Simulation summary

* amorphous In-Ga-Zn oxide (In:Ga:Zn = 3:1:2), In atom (neighbours O at 2.09, 2.09, 2.15, 2.19 and 2.26 Å; nearest metal Zn at 2.96 Å; 4.9 Å from the defect) at an O vacancy (charge +1; the missing O was bonded to 2 In, 1 Ga and 1 Zn; nearest metals Ga at 1.8 Å, In at 2.2 Å, In at 2.6 Å, Zn at 2.7 Å and Ga at 3.7 Å): r2SCAN (remark: a learned potential made the glass; it may ionize in a larger cell; this form is never the stable one in HSE06) s-channel spin population in the atom's projector augmented-wave sphere 0.002 electrons, atomic p spin population (PAW sphere) 0.001 electrons, d-projected spin population within the atomic PAW sphere 0.000 electrons
* the gas-phase dissociation GeMe2(OH)2 → GeMe(OH)2 + CH3: CCSD(T)//ωB97X-D3(BJ) (remark: not checked against measurements) bond dissociation energy at 0 K 3.49 eV
* aqueous conversion of [La(NH3)(OH)(H2O)7]²⁺ (tricapped trigonal prismatic, singlet) to [La(NH3)(OH)(H2O)6]²⁺ (square antiprismatic, singlet), water in the balanced reaction taken as liquid: PBE0-D3(BJ)/SMD//B3LYP-D4 with no outer waters (remark: not checked against measurements) ΔG° at 25 °C -10.9 kJ mol⁻¹
* wz-ZnO with V_O at the 180° DW on (10-10), zigzag-type IDB*, defect charge state +2, defect coverage of one per 201 Å² of wall, planar wall displacement: LDA on r²SCAN+rVV10 geometries (remark: not checked against measurements; uncorrected for its images' field, which can attract the wall) energy barrier for the DW to step through the point defect, easy direction of motion 2.227 eV, barrier to the wall stepping through the defect in the less favourable direction 2.713 eV, highest overall energy barrier for domain-wall motion past the defect in the easier direction 3.388 eV, overall barrier to wall passage through the defect, higher-barrier direction 3.394 eV